{"formula": "Ta3Ir2", "sg": "P4/mmm", "xc": "HSE", "computed band gap E_g [eV]": 0.0}